At the mBEEF level, MgTiCl6 (P-3, #147) (remark: doubtful) shows a directional harmonic mean hole mass ⟨1/mh*⟩⁻¹ of 3.733 m_e. At the WC level, MnPt6In (P4/mmm, #123) shows a mean density of states in a window of roughly ±0.2 eV centred on EF of 0.771 states/eV per atom, a spin polarisation of the electronic states near the Fermi level of 14.66 % and a largest on-site spin moment of 3.527 μ_B. According to r²SCAN, niccolite (NiAs) (+2.25% isotropic strain within the (0001) plane) has an ε⊥ (normal to the (0001) plane) of -1.838 %. At the HISS level, ScBi2O4Cl (P4/mmm, #123) shows a theoretical bandgap energy of 3.13 eV. At the DFT-LDA level, GeWSSe3 (Pm, #6) shows a mean density of states in a window of roughly ±0.2 eV centred on EF of 0.238 states/eV per atom. According to GGA-PBEsol, Hg2Mg5S4Se3 (R3m, #160) has a directional harmonic mean hole mass ⟨1/mh*⟩⁻¹ of 0.233 m_e. According to r2SCAN+rVV10, ZrSn3Se6Te2 (P3m1) has a formation enthalpy of -0.62 eV/atom. According to HSE, MnFe8Pt3 (P2/m, #10) (remark: not the ground state) has a mean density of states in a window of roughly ±0.4 eV centred on EF of 0.288 states/eV per atom, a spin polarisation of the electronic states near the Fermi level of -38.95 % and a largest on-site spin moment of 4.133 μ_B. At the r²SCAN level, Pb2SnHf3O9 (P4/mmm, #123) shows a formation enthalpy of -2.76 eV/atom. According to GGA-PBEsol, BaRuO4 (I41/amd, #141) (remark: doubtful) has a me* of 2.53 m_e. At the r²SCAN level, CuRhSnSe4 (Imma, #74) shows a me* of 0.33 m_e. According to TPSS, NaAlSiS4 (I-4, #82) (in the AgAlSiS4 lattice) has a theoretical smallest valence-to-conduction band gap at the same k-point of 4.141 eV. At the DFT-LDA level, Zn4P6N12O (I-43m, #217) shows a volume of 11.0 A^3/atom. According to HSE06+D3, CO2 (P42/mnm, #136) (at 1.5 GPa) (remark: doubtful: two programs disagree under rVV10) has a volumetric strain of -12.71 %. At the GGA-PBEsol level, Ca2AlNbO6 (Fm-3m) shows a theoretical bandgap energy of 3.01 eV. In experiments on unstrained HfN (Fm-3m), the band gap is 0 eV (a metal, no gap). At the HSE level, rock-salt HfN ([111] axis strained uniaxially by -1.2%) shows a theoretical bandgap energy of 0.00 eV.